Hf3Ca2S8 (Pbam); DFT (r2SCAN); shear modulus: 23 GPa; Young's modulus: 53 GPa